Relaxed structures from a DFT study of a 4-layer stack of GaS in AbbA CaaC AbbA BccB stacking; sites lettered from the bottom, anions in capitals

They can include metastable forms, forms that only their symmetry keeps from distorting, and reference structures, such as a clean host or a free molecule. Many lattices were held, and may come from another functional.

A free-standing sheet (8 Ga and 8 S atoms), relaxed in r2SCAN+rVV10:
16
Lattice="3.0972 -1.7882 0 3.0972 1.7882 0 0 0 42" pbc="T T F"
S 0 0 7.052
Ga 2.065 0 8.129
Ga 2.065 0 10.567
S 0 0 11.642
S 4.13 0 14.825
Ga 0 0 15.9
Ga 0 0 18.337
S 4.13 0 19.412
S 0 0 22.588
Ga 2.065 0 23.663
Ga 2.065 0 26.1
S 0 0 27.176
S 2.065 0 30.358
Ga 4.13 0 31.433
Ga 4.13 0 33.871
S 2.065 0 34.947

A free-standing sheet (8 Ga and 8 S atoms), relaxed in rev-vdW-DF2:
16
Lattice="3.1181 -1.8002 0 3.1181 1.8002 0 0 0 43" pbc="T T F"
S 0 0 7.517
Ga 2.079 0 8.61
Ga 2.079 0 11.064
S 0 0 12.157
S 4.157 0 15.293
Ga 0 0 16.387
Ga 0 0 18.841
S 4.157 0 19.935
S 0 0 23.066
Ga 2.079 0 24.159
Ga 2.079 0 26.613
S 0 0 27.707
S 2.079 0 30.842
Ga 4.157 0 31.936
Ga 4.157 0 34.39
S 2.079 0 35.483

A free-standing sheet (8 Ga and 8 S atoms), relaxed in optB86b-vdW:
16
Lattice="3.1107 -1.796 0 3.1107 1.796 0 0 0 43" pbc="T T F"
S 0 0 7.546
Ga 2.074 0 8.642
Ga 2.074 0 11.091
S 0 0 12.186
S 4.148 0 15.303
Ga 0 0 16.399
Ga 0 0 18.847
S 4.148 0 19.943
S 0 0 23.057
Ga 2.074 0 24.152
Ga 2.074 0 26.601
S 0 0 27.697
S 2.074 0 30.813
Ga 4.148 0 31.909
Ga 4.148 0 34.358
S 2.074 0 35.454

A free-standing sheet (8 Ga and 8 S atoms), relaxed in LDA:
16
Lattice="3.059 -1.7661 0 3.059 1.7661 0 0 0 42" pbc="T T F"
S 0 0 7.324
Ga 2.039 0 8.407
Ga 2.039 0 10.816
S 0 0 11.9
S 4.079 0 14.916
Ga 0 0 16
Ga 0 0 18.41
S 4.079 0 19.494
S 0 0 22.507
Ga 2.039 0 23.59
Ga 2.039 0 26
S 0 0 27.084
S 2.039 0 30.1
Ga 4.079 0 31.184
Ga 4.079 0 33.593
S 2.039 0 34.676
